DFT results

At the r2SCAN+rVV10 level, a surface Ti atom (bonded to 7 Si, and to N of the adsorbate; 0.3 Å above the adsorbate-free surface's top heavy atom) beside intact adsorbed W(NtBu)2(NMe2)2 on bare TiSi2 (001) substrate (C54 phase) (adsorption density 0.64 nm⁻²) (remark: the thin slab distorts; the surface is metastable, as it has a lower form; partly dissociated, with a bond stretched by over 18%; a bond of the surface opens) shows a shortest Ti–Si bond of 2.68 angstrom, a largest bonded Ti–Si distance of 2.99 angstrom and a Ti(surface)-N(adsorbate) bond distance of 1.90 angstrom.